amorphous In-Ga-Zn oxide (In:Ga:Zn = 1:2:1), In atom (bonded to 6 O at 2.05 to 2.26 Å), defect-free, quenched sample 1; r2SCAN with semicore states (remark: such values missed their lab check, which had only other elements; a learned potential made the glass); QCC C_Q for In-115 -206 MHz
amorphous Al2O3 with 7.2 OH per nm², reaction O-H* + PH2(tBu) → O-PH(tBu)* + H2 (PH2(tBu) = (tert-butyl)phosphine), 1.11 nm² cell, gas at 10 Pa; transition-state theory on HSE06-D3(BJ)//r2SCAN+rVV10 (remark: r2SCAN+rVV10 missed its lab check on sticking probabilities; a lower path may exist; one patch of a glass that a learned potential made; the slab has a lower form; with estimated vibrations); log10 of the net rate per site in s⁻¹ at 150 °C, ignoring competing reactions -19.5; log10 of the net rate per site in s⁻¹ at 250 °C, ignoring competing reactions -16.1; log10 of the net rate per site in s⁻¹ at 350 °C, ignoring competing reactions -13.7; log10 of the net rate per site in s⁻¹ at 450 °C, ignoring competing reactions -12.0
gas-phase reaction Sr(NEtMe)2 → SrH(NEtMe) + MeN=CHMe; CCSD(T)//PBE0-D3(BJ) (remark: not checked against measurements; the saddle lies below the separated products); one-step activation enthalpy at 298 K 85.4 kJ/mol
gas-phase EI fragmentation CF3CHFCHF2 + e⁻ → [CHF2CFCF3]⁺ + H + 2e⁻, parent molecule: 1,1,1,2,3,3-hexafluoropropane; CCSD(T)//ωB97X-D3(BJ); minimum energy thermochemically required for the reaction at 0 K 14.10 eV
InGaZnO4 (amorphous, 6.9 surface OH per nm²), S atom (bonded to H and C, and to Ga of the surface; donating an H bond to O) of intact adsorbed EtSH, at a coverage of 0.86/nm²; HSE06 ΔSCF on r2SCAN+rVV10 geometries (remark: its lab check passed, but had no case like this; one small patch, and a learned potential made the glass; the surface is metastable, as it has a lower form); S 2p3/2 BE (vs. E_vac of the adsorbate-free surface, one-point calibration to experiment) 168.57 eV
cubic boron arsenide [F-43m, No. 216], tantalum interstitial; r2SCAN with HSE06 band edges (remark: a lower state may be missing; spin-orbit coupling matters here, and is left out; less sure for a partly filled d or f shell; a charge may not be stable); double donor level (+/2+) above Ev 0.10 eV; double donor level (+/2+) below Ec 1.72 eV
β-Si3N4(0001) covered with NH2 (6.0 nm⁻²) and NH (6.0 nm⁻²), band of the symmetric N-H stretch of hydrogen-bonded NH2 bonded to two Si (one mode per cell) at the reacting site after the step N-MoF5* + NH3 → N-MoF4(NH2)* + HF (earlier: MoF6 binds at N-H and loses F as HF; one surface proton had also moved), 1.5 nm² supercell; rev-vdW-DF2 (remark: the product may have lower forms); average length of the stretching bonds 1.055 Å
non-crystalline In–Ga–Zn oxide with [In]:[Ga]:[Zn] = 5:1:6, O atom (neighbours Zn at 1.96 Å (which has 4 O), Ga at 1.99 Å (3 O), Zn at 2.00 Å (4 O), Zn at 2.09 Å (4 O); 3.05 Å from the defect) at an O vacancy (charge 0; the missing O was bonded to 1 In, 1 Ga and 1 Zn; nearest metals Ga at 1.5 Å, Zn at 1.7 Å, In at 2.4 Å, Zn at 3.2 Å and In at 3.7 Å); r²SCAN (remark: such values missed their lab check; a learned potential made the glass); ¹⁷O quadrupole coupling constant (C_Q) -2.15 MHz; asymmetry ηQ of the quadrupole coupling tensor 0.64
vertical stack of monolayer GaS (top) and polar monolayer CuInP2S6 (bottom), √3×√3/1×1 supercell, twist angle 30°, polar layer strained to match, its polarization pointing away from GaS, which is on its Cu-free side; HSE06 on r2SCAN+rVV10 geometries (remark: not checked against measurements); theoretical bandgap energy 2.26 eV
α-cristobalite SiO2(101) with 4.9 single Si-OH groups per nm², etch step (*NH)2(*O)SiF + H(g) → (*NH)(*O)SiHF + *NH• (H• breaking the Si-N back bond, from the Si side; NH in place of two of the site's O neighbours), surface unit cell of 1.63 nm²; ωB97M-V//r2SCAN+rVV10 (remark: r2SCAN+rVV10 missed its lab check on barriers; semilocal DFT tends to lower or remove radicals' barriers; the product is barely a minimum); backward reaction barrier 0.02 eV
polar orthorhombic (Pca21) Hf0.5Zr0.5O2 with Al on 12.5% of the cation sites, Si on 6.25% of the cation sites and compensating vacancies on 3.12% of the O sites, stress-free, one quasi-random Hf13Zr13Al4Si2O62 cell; LDA (remark: not checked against measurements); average high-frequency dielectric constant ε∞ 5.00
amorphous In-Ga oxide (In:Ga = 3:1), O atom (bonded to 3 In; 2.93 Å from the defect) at an O vacancy holding one H (charge +1; as H on metal; the missing O was bonded to 4 In; nearest metals In at 2.1 Å, In at 2.2 Å, In at 2.3 Å, In at 3.0 Å and Ga at 3.3 Å); LAK on r2SCAN geometries (remark: such values missed their lab check; a learned potential made the glass); ¹⁷O quadrupole coupling constant (C_Q) 4.46 MHz